Simulation summary

PBEsol predicts that Y$_2$TiIr$_3$ (space group P4/mmm) (remark: without LO-TO splitting) has a highest phonon wavenumber at q = 0 (without LO–TO splitting) of 287 cm^-1. r2SCAN gives Nb$_2$Ga (space group I4/mmm) a bulk modulus B$_0$ of 168 GPa. PBEsol predicts that Cu4AgAl5 (space group P4/mmm) has a lowest zone-centre optic mode frequency (negative when imaginary) of 31.36 cm^-1. r2SCAN gives FePd$_8$ (space group I4/mmm) (lattice fixed to that of FeCo$_8$) a net magnetic moment μ of 0.6 Bohr magnetons per atom. r2SCAN gives Ti2Ir (space group I4/mcm) a volumetric mass density of 9.387 g/cm³, a mean nearest-neighbor separation of 2.632 Å, a unit-cell edge length a of 6.068 Å, a lattice parameter c of 5.534 Å and an average of the 15 shortest interatomic distances from the Ti site of 3.084 Å. PBEsol predicts that Mn$_2$Fe$_3$In$_3$ (space group Pmmm) (remark: doubtful: it relaxed to a cell whose proportions differ from the given one's by over 8%) has a formation energy from the elements of 0.2 eV/atom. PBEsol gives Rb$_2$CsNbO$_4$ (space group Aem2) a V/N of 25 Å³/atom. vdW-DF predicts that Mg$_2$ZnCdO$_4$ (space group P1) (P1 ordering) (remark: doubtful: it includes the strain energy of another functional's geometry) has an energy difference ΔE with respect to the C2/m ordered configuration of 2.681 meV atom⁻¹. HSE06+D3 gives carbon dioxide (CO$_2$) (space group P4$_2$/mnm) (starting from the P41212 structure) a total-energy difference E − E_P42/mnm of -0.01 meV atom⁻¹. r2SCAN+D3(BJ) gives zirconium triselenide (ZrSe$_3$) (space group Cmcm) ((010) in-plane biaxial strain of -3%) a unit-cell edge length a of 5.264 Å, a cell parameter along the b axis of 19.34 Å, a lattice parameter c of 3.647 Å, a volumetric mass density of 5.871 g/cm³, a mean nearest-neighbor separation of 2.541 Å and a minimum first-shell coordination distance d$_{min}$ of Zr of 2.725 Å. BEEF-vdW gives TaZnGa$_2$ (space group P4/mmm) a V/N of 16 Å³/atom. OFR2 predicts that δ-tantalum mononitride (space group Fm$\bar{3}$m) (7.5 GPa) has a DOS near E$_F$ (about ±0.2 eV) of 0.404 states/eV per atom and a ⟨v$_F$⟩ of 9.993 10⁵ m/s.